Within PET-OMat-S+D3(BJ) (machine-learned potential), AlB₅N₃Sb₃ in C2, #5 (remark: without LO-TO splitting) is found to have an ω_max(Γ) of 1245 cm⁻¹.

Within PBEsol, germanium(IV) oxide in Ima2, #46 (remark: doubtful) is found to have an average nearest-neighbor distance of 1.745 Å, a lattice parameter a of 10.92 Å, a b-axis lattice constant of 8.301 Å, a cell parameter along the c axis of 5.080 Å and an average Ge-site bond length (4 nearest neighbors) of 1.752 Å.

Within PBE, Ga₃V₃N₈ in P-6, #174 is found to have a volume of 13.2 Å^3/atom.

Within PBE, Ba₂ZrTaO₆ in P4/mmm, #123 (+2% [100] uniaxial strain) is found to have a theoretical band gap of 0.00 eV.

Within PET-MAD-S 1.6 (machine-learned potential), ordered Sn₀.₂₅Si₀.₂₅Ge₀.₅ in I-42d, #122 (-1% [001] uniaxial strain) is found to have an energy difference ΔE with respect to the unstrained lattice of 0.528 meV atom⁻¹ and a stress along the uniaxial loading direction (positive for tension) of -0.676 GPa.

ordered In₀.₂₅Ga₀.₇₅Se in P3m1, #156 was studied in HSE06, where its theoretical direct band gap equals 1.213 eV.

GeSi₂O₆ in C2, #5 was studied in rigid-ion Morse (force field), where its volume equals 13.7 Å^3/atom.

Rb5AgTe3 in P-62m (at 2 GPa) was studied in r²SCAN, where its lattice parameter a equals 9.450 Å, its cell parameter along the c axis equals 4.808 Å, its crystallographic density D_x equals 4.099 g/cm³, its average nearest-neighbor distance equals 3.186 Å, its minimum distance from Te to its nearest neighbors equals 2.767 Å and its maximum first-shell Te–neighbour separation r_max equals 2.767 Å.

Within r²SCAN, ScCu₂InO₄ in C2/m, #12 (-1.5% [001] uniaxial strain) is found to have a maximum first-shell In–neighbour separation r_max of 2.181 Å and a mean ε_trans of 0.373 %.

BaMg₂P₂ in P-3m1, #164 was studied in PBEsol, where its electron effective mass equals 0.38 mₑ.

Within PBE, a nanosheet of ordered W₀.₂₅Mo₀.₇₅O₃ (remark: doubtful) is found to have a conduction band minimum below the vacuum level of 7.97 eV.

TiSnS₄ in P3m1, #156 was studied in PBE+D3(BJ), where its lattice parameter a equals 3.529 Å, its cell parameter along the c axis equals 11.49 Å, its crystallographic density D_x equals 3.950 g/cm³ and its average nearest-neighbor distance equals 2.497 Å.